{"formula": "Rb2KPaF8", "sg": "I-4m2, #119", "xc": "HSE06 hybrid DFT", "calculated band gap E_g [eV]": 6.78}
{"formula": "Li2PbCuF8", "sg": "Cmmm, #65", "xc": "r2SCAN meta-GGA", "calculated band gap E_g [eV]": 1.20}
{"formula": "FeWN2", "sg": "P63/mmc, #194", "xc": "HSE06 hybrid DFT", "calculated band gap E_g [eV]": 0.64}
{"formula": "LiCrVO4", "sg": "Imma, #74", "xc": "HSE06 hybrid DFT", "calculated band gap E_g [eV]": 2.48}
{"formula": "HgUBr3", "sg": "R-3, #148", "xc": "HSE06 hybrid DFT", "calculated band gap E_g [eV]": 2.53}
{"formula": "YTi2Co2", "sg": "I4/mmm", "xc": "r2SCAN meta-GGA", "calculated band gap E_g [eV]": 0.00}
{"formula": "Hf2CuAs3", "sg": "P-4m2", "xc": "r2SCAN meta-GGA", "calculated band gap E_g [eV]": 0.00}
{"formula": "orthorhombic tungsten hexafluoride", "xc": "HSE06 hybrid DFT", "calculated band gap E_g [eV]": 6.99}
{"formula": "MnN2Se2", "sg": "C2/m", "xc": "HSE06 hybrid DFT", "calculated band gap E_g [eV]": 0.00}
{"formula": "MgNpCl6", "sg": "R-3", "xc": "HSE06 hybrid DFT", "calculated band gap E_g [eV]": 3.36}
{"formula": "Na2PbPuCl8", "sg": "P2/m", "xc": "r2SCAN+U", "calculated band gap E_g [eV]": 0.46}
{"formula": "C8H22I6N2", "sg": "P-1", "xc": "HSE06 hybrid DFT", "calculated band gap E_g [eV]": 2.24}
{"formula": "Na3TmY2S6", "sg": "C2/m", "xc": "HSE06 hybrid DFT", "remark": "4f levels left out", "calculated band gap E_g [eV]": 3.27}
{"formula": "cesium tetrachloropalladate(II)", "sg": "P4/mmm, #123", "xc": "GW (G0W0@r2SCAN)", "calculated band gap E_g [eV]": 4.62}
{"formula": "AgMnP2O7", "sg": "P21/c, #14", "xc": "HSE06 hybrid DFT", "calculated band gap E_g [eV]": 2.81}
{"formula": "LaCuSnS3", "sg": "P21/m", "xc": "HSE06 hybrid DFT", "calculated band gap E_g [eV]": 2.15}
{"formula": "C24H10F10Hg", "sg": "P-1, #2", "xc": "HSE06 hybrid DFT", "calculated band gap E_g [eV]": 4.18}
{"formula": "lutetium hafnate", "sg": "C2/m, #12", "xc": "HSE06 hybrid DFT", "calculated band gap E_g [eV]": 5.76}
{"formula": "Ti2CrCoIr2Ga2", "sg": "P-4m2, #115", "xc": "r2SCAN meta-GGA", "calculated band gap E_g [eV]": 0.00}
{"formula": "SrMo6Te6", "sg": "P-6, #174", "xc": "HSE06 hybrid DFT", "calculated band gap E_g [eV]": 0.00}
{"formula": "Zr8Ru3Zn", "sg": "P4/mmm, #123", "xc": "r2SCAN meta-GGA", "calculated band gap E_g [eV]": 0.00}
{"formula": "C14H13NO", "sg": "Pc, #7", "xc": "HSE06 hybrid DFT", "calculated band gap E_g [eV]": 3.10}
{"formula": "413 MAX phase AlTi4N3", "xc": "HSE06 hybrid DFT", "calculated band gap E_g [eV]": 0.00, "experiment": "band gap 0 eV (a metal, no gap)"}
{"formula": "54R-ZnS", "sg": "R3m", "xc": "HSE06 hybrid DFT", "calculated band gap E_g [eV]": 3.38, "experiment": "ZnS (sphalerite, F-43m): band gap 3.6 eV"}
{"formula": "Na2CuCrF7", "sg": "Pnma, #62", "xc": "r2SCAN+U", "calculated band gap E_g [eV]": 1.17}
{"formula": "CuFeI2Br2", "sg": "P1, #1", "xc": "HSE06 hybrid DFT", "calculated band gap E_g [eV]": 1.85}
{"formula": "TlPaCl6", "sg": "C2/m, #12", "xc": "HSE06 hybrid DFT", "calculated band gap E_g [eV]": 3.93}
{"formula": "NaCoAsO4", "sg": "R-3, #148", "xc": "HSE06 hybrid DFT", "calculated band gap E_g [eV]": 3.64}
{"formula": "KZnInP2", "sg": "C2/m, #12", "xc": "HSE06 hybrid DFT", "calculated band gap E_g [eV]": 1.63}
{"formula": "MnTiSe3", "sg": "C2/m, #12", "xc": "HSE06 hybrid DFT", "calculated band gap E_g [eV]": 0.58}
{"formula": "PdPtCu2", "sg": "P4/mmm, #123", "xc": "r2SCAN meta-GGA", "calculated band gap E_g [eV]": 0.00}
{"formula": "Sr2NiCuSb2", "sg": "P-6m2", "xc": "r2SCAN+rVV10", "calculated band gap E_g [eV]": 0.00}